intermetallic ZrAgZnIn (Pmmm, No. 47) / r2SCAN meta-GGA / field gradient Vzz (Zn): 4.28 ×10²¹ V/m² / field gradient's asymmetry (Zn): 0.34 / quadrupole coupling size (Zn): 12.6 MHz / highest NQR line (Zn): 3.70 MHz / field gradient Vzz (In): 15.4 ×10²¹ V/m² / field gradient's asymmetry (In): 0.10
titanium indium phosphide (Ti6In2P) (P-62m, No. 189) / r2SCAN meta-GGA / field gradient Vzz (In): 18.3 ×10²¹ V/m² / field gradient's asymmetry (In): 0.00 / quadrupole coupling size (In): 342 MHz / highest NQR line (In): 57.0 MHz / field gradient Vzz (P): -2.26 ×10²¹ V/m² / field gradient's asymmetry (P): 0.00
ZnGeF6 (R-3, No. 148) / r2SCAN meta-GGA / field gradient Vzz (Zn): -0.51 ×10²¹ V/m² / field gradient's asymmetry (Zn): 0.00 / quadrupole coupling size (Zn): 1.52 MHz / highest NQR line (Zn): 0.455 MHz / field gradient Vzz (Ge): -0.36 ×10²¹ V/m² / field gradient's asymmetry (Ge): 0.00
strontium gold scandium selenide (SrAuScSe3) (P21/m, No. 11) / r2SCAN meta-GGA / field gradient Vzz (Sr): 2.64 ×10²¹ V/m² / field gradient's asymmetry (Sr): 0.27 / quadrupole coupling size (Sr): 19.5 MHz / highest NQR line (Sr): 3.23 MHz / field gradient Vzz (Sc): -1.29 ×10²¹ V/m² / field gradient's asymmetry (Sc): 0.73